Formula & Theory & Remark & Harmonic heat capacity (100 K) [J/(g K)] & Harmonic heat capacity (150 K) [J/(g K)] & Harmonic heat capacity (200 K) [J/(g K)] & Harmonic heat capacity (250 K) [J/(g K)] & Harmonic heat capacity (300 K) [J/(g K)] & Harmonic heat capacity (400 K) [J/(g K)] \\
\hline
melt-quenched amorphous CoCuNbTiZr (atomic ratio Co:Cu:Nb:Ti:Zr = 43:14.2:14.2:14.2:14.2) & DFT-r2SCAN & a learned potential made the glass & 0.229 & 0.292 & 0.322 & 0.338 & 0.347 & 0.357 \\
melt-quenched amorphous NiCuAlP (atomic ratio Ni:Cu:Al:P = 41:24:23:12) & DFT-r2SCAN & a learned potential made the glass & 0.261 & 0.355 & 0.408 & 0.439 & 0.457 & 0.477 \\